Computed values

Within rev-vdW-DF2, an YCoRuGe2(100) slab (I-4m2) (4.0 Å slab) (remark: doubtful: it includes the strain energy of another functional's geometry) is found to have a surface energy γ of 1.80 J/m^2.
Within HSE06, N_O (next to 4 Lu) in Lu2Ir2O7 (Fd-3m) (substituted fraction x = 1/28) is found to have a mean density of states in a window of roughly ±0.4 eV centred on E_F of 0.267 states/eV per atom.
Within r2SCAN, the (110) surface of HfZr3VN5 (I4mm) (9.0 Å film) (remark: not the ground state) is found to have a surface energy γ of 1.56 J/m^2.
Within r2SCAN, Cd_In (site 2 of 2) in PdIn (P6/mmm) (substituted fraction x = 1/18) (remark: doubtful) is found to have a substitution energy E_sub of 0.38 eV.
Within HSE06, neutral V_Se in a sheet of Bi2S2Se (35-atom simulation cell) is found to have an EA of 4.83 eV.
a Ti2Mo3(11-20) slab (R-3m) (13.2 Å slab) was studied in rVV10 (remark: doubtful: it includes the strain energy of another functional's geometry), where its surface energy γ equals 2.58 J/m^2.
In_Pb (site 1 of 2) in PbCdSe2 (C2/m) (substituted fraction x = 1/12) was studied in r2SCAN, where its unit-cell edge length a equals 7.238 angstrom, its b-axis length equals 4.180 angstrom, its lattice parameter c equals 27.48 angstrom, its average distance from the dopant site to its 6 nearest neighbors equals 2.944 angstrom and its ΔV_atom/V_atom equals -0.670 %.
Li_Zn in Ir3CuZn4 (I4/mmm) (25% Li substitution) was studied in LDA, where its mean density of states in a window of roughly ±0.4 eV centred on E_F equals 0.583 states/eV per atom.